- RaSiO₂(OH)₂ (P2₁/c, monoclinic): r2SCAN meta-GGA average Bader charge of Ra 1.72 e, average Bader charge of H 0.62 e, average Bader charge of Si 3.30 e, average Bader charge of O -1.56 e
- barium tetraphosphate (P1, triclinic): r2SCAN meta-GGA effective mass of electrons 0.52 m_0